Simulation summary

At the transition-state theory on r2SCAN+rVV10 with PBEsol's prefactor level, a single Cr adatom on Rh(111) (remark: this method missed its lab check on barriers; functionals disagree on its spin; the slab's magnetism may be an artefact; only a scale, as the barrier is under 3 kT) shows an adatom hop rate per path along the easy diffusion direction at 250 °C of 2.7e+11 s⁻¹ and an adatom hop rate per path along the easy diffusion direction at 400 °C of 4.5e+11 s⁻¹.

At the rev-vdW-DF2 level, the reaction Ir(EtCp)(cod)* → Ir(cod)* + (EtCp)* on Ir(211) precovered with 7.7 NH per nm² (1.82 nm² cell, cod: 1,5-cyclooctadiene) (remark: this method missed its lab check on clean surfaces' barriers; the saddle has no imaginary mode on a rigid slab; the clean surface was searched harder than the layer; DFT didn't follow the whole path; it binds differently on the clean surface) shows a ΔΔE_TS (covered − clean, each vs. gas phase) of 3.91 eV.

According to r2SCAN + defect scattering theory, N at a vacancy of W near W on Si's site in W5Si3 (I4/mcm) (replacing one 8h Si atom) (remark: not checked against measurements; spin-orbit coupling would change it) has a Tr(Δρ_0)/(3c) (c → 0) of 89.7 μΩ cm per at.%, a dρ_0,a/dc (c → 0) of 87.8 μΩ cm per at.% and a c-axis residual resistivity per atomic percent in the dilute limit of 93.6 μΩ cm per at.%.

According to r²SCAN, an O atom (neighbours Ga at 1.92 Å (which has 4 O), In at 2.23 Å (6 O), In at 2.27 Å (5 O), In at 2.40 Å (6 O); 2.77 Å from the defect) at an O vacancy holding one H (charge +1; as H on metal; the missing O was bonded to 1 In and 2 Ga; nearest metals Ga at 1.9 Å, Ga at 2.5 Å, In at 2.6 Å, In at 2.9 Å and Ga at 3.6 Å) in amorphous In-Ga mixed oxide with a molar In-to-Ga ratio of 2:1 (remark: such values missed their lab check; a learned potential made the glass; the sign means little, as η is near 1) has an oxygen-17 quadrupolar coupling C_Q of -3.03 MHz and a quadrupole asymmetry parameter η of 0.90.

According to r²SCAN, an O atom (bonded to 2 Ga and 1 Zn; 3.74 Å from the defect) at interstitial H (charge -1; as a hydroxyl; nearest metals Zn at 2.4 Å, Zn at 2.4 Å, Zn at 2.6 Å, Zn at 2.7 Å and Zn at 3.2 Å) in amorphous Ga-Zn mixed oxide with a molar Ga-to-Zn ratio of 1:1 (remark: such values missed their lab check; a learned potential made the glass; metals trap two of the electrons; includes a lasting rearrangement of the glass) has an oxygen-17 quadrupolar coupling C_Q of 5.01 MHz and a quadrupole asymmetry parameter η of 0.21.

At the PBE0-D3(BJ)//ωB97X-D3(BJ) level, the gas-phase oxidative addition Rh(EtCp) + CH3OH → RhH(CH3O)(EtCp) (remark: the same calculation in ωB97M-V missed its lab check on activation energies) shows a ΔH‡(298 K) relative to separated reactants on the triplet surface of 26.9 kJ/mol.

According to ωB97M-V//ωB97X-D3(BJ), the gas-phase protolysis W(CH3O)2F4 + CH3OH → W(CH3O)3F3 + HF has an Eckart tunnelling correction κ for the highest-energy TS at 100 °C of 1.1, an Eckart tunnelling correction κ for the highest-energy TS at 200 °C of 1, an Eckart tunnelling correction κ for the highest-energy TS at 300 °C of 1 and an Eckart tunnelling correction κ for the highest-energy TS at 400 °C of 1.

At the optB88-vdW//rev-vdW-DF2 level, an adlayer of dmbd on Al/Ru-terminated RuAl(110) (1.01 nm² cell, dmbd: 2,3-dimethylbutadiene) (remark: not checked against measurements; a forced packing, past saturation) shows a mean adsorption energy per adsorbate at 3.9 per nm² (negative values mean binding) of -0.72 eV.